gaseous Rh(acac)(C2H4)2, name: (acetylacetonato)bis(ethylene)rhodium | binary-encounter-Bethe (BEB) theory on G0W0 levels//ωB97X-D3(BJ) (remark: not checked against measurements) | total electron-impact ionization cross section at 50 eV: 33.7 Å² | total electron-impact ionization cross section at 70 eV: 35.7 Å² | total electron-impact ionization cross section at 100 eV: 34.9 Å² | total electron-impact ionization cross section at 200 eV: 28.0 Å² | total electron-impact ionization cross section at 500 eV: 16.6 Å² | total electron-impact ionization cross section at 1000 eV: 10.1 Å²
reaction Al(N(CH3)2)3* → Al(N(CH3)2)2* + N(CH3)2* on Al-terminated θ-CuAl2(001) precovered with 8.2 Cl per nm², in-plane cell area 1.83 nm² | r²SCAN+rVV10//rev-vdW-DF2 (remark: the same calculation in rev-vdW-DF2 missed its lab check on clean surfaces' barriers; the surface itself rearranges; the layer rearranges into a higher form than its reference, and a lower one may exist; getting through the layer probably has a higher barrier; only an estimate, as no saddle converged; it binds differently on the clean surface) | energy of the transition state less that on the clean surface, both relative to the gas: 2.34 eV
α-cristobalite SiO2(101) with 4.9 single silanols per nm², loss peak (mostly the O-H stretch of weakly hydrogen-bonded OH bonded to Si; the lower in wavenumber of 2 such) in the infrared difference spectrum (after less before, reacting groups only, field normal to the surface, 20 cm-1 line width) of the step O-H* + RuCp2 → O-Ru(C5H5)* + CpH, 1.6 nm² cell | r²SCAN+rVV10 (remark: such values missed their lab check in r2SCAN+rVV10; the product may have lower forms) | harmonic wavenumber: 3697 cm-1
bixbyite Y2O3, nitrogen at the oxygen position, charge +4, C1 symmetry, local vibrational mode: the 3rd highest of 3, mostly of atoms other than the defect's N | PBEsol at r²SCAN's lattice (remark: its lab check passed, but had no case like this) | harmonic wavenumber: 680 cm-1